Calculated properties

[r2SCAN] amorphous InGaZnO4 quenched at 270 K/ps, O atom (bonded to 1 In, 1 Ga and 1 Zn; 2.38 Å from the defect) at interstitial H (charge -1; as H on metal; nearest metals Ga at 1.6 Å, Ga at 2.2 Å, In at 2.2 Å, Ga at 2.8 Å and Zn at 3.0 Å) (remark: not checked against measurements; a learned potential made the glass; usually not the lowest form at this charge; without the cell's charged background, about 0.2 eV higher per unit of positive charge; with the core hole its sign may differ): initial-state O 1s binding-energy shift (relative to its element's mean in the defect-free film) = 0.07 eV, initial-state O 1s binding-energy shift (relative to the same atom without the defect) = 0.01 eV
[DD-RSH-CAM] HfO2 (P42/nmc), S on O's site (remark: this charge state isn't settled): distance from the S atom to its nearest neighbour, Hf (charge -2) = 2.40 Å, displacement of the S atom from the lattice site (charge -2) = 0.44 Å, distance from the S atom to its nearest neighbour, Hf (charge -4) = 2.39 Å, displacement of the S atom from the lattice site (charge -4) = 0.31 Å
[ωB97X-D3(BJ)] gaseous CrCl2⁺, quartet, cation of: chromium dichloride: Hirshfeld charge on the Cr atom = 0.93 e, Hirshfeld charge on each Cl atom = 0.04 e, Hirshfeld spin population on the Cr atom = 3.13, Hirshfeld spin population on each Cl atom = -0.07
[r2SCAN+rVV10//rev-vdW-DF2] the reaction Ru(dmbd)(CO)3(g) + 6 (CH3)2NNH2(g) → Ru(s) + 6 CH3NCH2(g) + 6 HCN(g) + 3 CO(g) + 11 H2(g), dmbd: 2,3-dimethylbutadiene (remark: this method missed its lab check, putting depositions too far uphill): electronic reaction energy = 16.51 eV, reaction free energy with each gas at 1 bar (200 °C) = 0.20 eV, reaction free energy with each gas at 1 bar (300 °C) = -2.51 eV, reaction free energy with each gas at 1 bar (400 °C) = -5.25 eV